Cs$_{4}$NaLi$_{3}$Se$_{4}$ in I$\bar{4}$2m by HSE06 (remark: doubtful: it includes the strain energy of another functional's geometry) => energy of mixing from CsNaSe and CsLiSe in the P4/nmm structure 11.03 meV/atom
Cs$_{2}$NaLiSe$_{2}$ in P$\bar{4}$m2 by PET-OMAD-S+D3(BJ) (machine-learned potential) => energy of mixing from CsNaSe and CsLiSe in the P4/nmm structure 24.96 meV/atom